DFT results

Within r²SCAN, Pb substituting for Ga (2-fold site) in SrNi2Ga9 [P6/mmm] (1 in 18) (remark: doubtful: the cell's symmetry or starting geometry may have kept it from a lower structure) is found to have a mean distance from the doped site to its 2 nearest neighbours of 2.476 Å.
Within r²SCAN, a Br dopant on an O site (site 1 of 4) in tetragonal Sr4Ti3O10 [I4/mmm, #139] (10% Br substitution) is found to have a mean distance from the doped site to its 2 nearest neighbours of 2.583 Å and a change in volume per atom of 23.79 %.